DFT results

Calculations on W<sub>2</sub>Se<sub>3</sub>S (No. 187) with r²SCAN+rVV10 and r²SCAN (remark: signs depend on the cell's orientation) yield a piezoelectric stress coefficient (e22) of 0.00 C/m². With r2SCAN, we obtain for Cu<sub>2</sub>ZnSiSe<sub>2</sub>S<sub>2</sub> (No. 42) (remark: signs depend on the cell's orientation) a piezoelectric stress coefficient (e15) of -0.02 C/m², a piezoelectric stress coefficient (e24) of 0.08 C/m², a piezoelectric stress coefficient (e31) of 0.04 C/m², a piezoelectric stress coefficient (e32) of 0.13 C/m² and a piezoelectric stress coefficient (e33) of 0.15 C/m². With r²SCAN+rVV10 and r²SCAN, we obtain for BiAsN (No. 8) (remark: signs depend on the cell's orientation) a piezoelectric stress coefficient (e31) of 0.01 C/m², a piezoelectric stress coefficient (e32) of -0.01 C/m², a piezoelectric stress coefficient (e33) of 0.04 C/m² and a piezoelectric stress coefficient (e35) of -0.04 C/m². Calculations on γ-lithium metaborate with r2SCAN (remark: signs depend on the cell's orientation) yield a piezoelectric stress coefficient (e14) of 0.06 C/m² and a piezoelectric stress coefficient (e36) of 1.22 C/m². Calculations on BaLaNiNbO<sub>6</sub> (No. 1) with r²SCAN+U and HSE06 (remark: signs depend on the cell's orientation) yield a piezoelectric stress coefficient (e21) of 0.49 C/m², a piezoelectric stress coefficient (e22) of 1.20 C/m², a piezoelectric stress coefficient (e23) of 0.11 C/m², a piezoelectric stress coefficient (e24) of 0.35 C/m², a piezoelectric stress coefficient (e25) of -0.10 C/m² and a piezoelectric stress coefficient (e26) of -0.32 C/m². Calculations on BaIn(BF<sub>4</sub>)F<sub>2</sub> (No. 1) with r2SCAN (remark: signs depend on the cell's orientation) yield a piezoelectric stress coefficient (e21) of 0.14 C/m², a piezoelectric stress coefficient (e22) of 0.49 C/m², a piezoelectric stress coefficient (e23) of 0.01 C/m², a piezoelectric stress coefficient (e24) of 0.05 C/m², a piezoelectric stress coefficient (e25) of -0.04 C/m² and a piezoelectric stress coefficient (e26) of 0.03 C/m². With r2SCAN, we obtain for BaTaVO6 (P3) (remark: signs depend on the cell's orientation) a piezoelectric stress coefficient (e11) of -0.19 C/m², a piezoelectric stress coefficient (e14) of -0.08 C/m², a piezoelectric stress coefficient (e15) of 0.19 C/m², a piezoelectric stress coefficient (e22) of 0.38 C/m², a piezoelectric stress coefficient (e31) of 0.33 C/m² and a piezoelectric stress coefficient (e33) of 0.35 C/m². Calculations on the sodium cadmium tin sulfide Na<sub>2</sub>CdSnS<sub>4</sub> (No. 82) with r²SCAN+rVV10 and r²SCAN (remark: signs depend on the cell's orientation) yield a piezoelectric stress coefficient (e14) of 0.27 C/m², a piezoelectric stress coefficient (e15) of 0.01 C/m², a piezoelectric stress coefficient (e31) of 0.02 C/m² and a piezoelectric stress coefficient (e36) of 0.74 C/m². Calculations on potassium lanthanum tetraphosphate (KLaP<sub>4</sub>O<sub>12</sub>) (No. 4) with r2SCAN (remark: signs depend on the cell's orientation) yield a piezoelectric stress coefficient (e14) of 0.12 C/m², a piezoelectric stress coefficient (e16) of -0.03 C/m², a piezoelectric stress coefficient (e21) of 0.14 C/m², a piezoelectric stress coefficient (e22) of 0.35 C/m², a piezoelectric stress coefficient (e23) of 0.00 C/m² and a piezoelectric stress coefficient (e25) of 0.10 C/m². With r2SCAN, we obtain for TaSeO<sub>5</sub> (No. 1) (remark: signs depend on the cell's orientation) a piezoelectric stress coefficient (e11) of -0.44 C/m², a piezoelectric stress coefficient (e12) of 0.04 C/m², a piezoelectric stress coefficient (e13) of -0.35 C/m², a piezoelectric stress coefficient (e14) of -0.04 C/m², a piezoelectric stress coefficient (e15) of 0.37 C/m² and a piezoelectric stress coefficient (e16) of -0.05 C/m². With r2SCAN, we obtain for RhSbS (No. 198) (remark: signs depend on the cell's orientation) a piezoelectric stress coefficient (e14) of -0.11 C/m².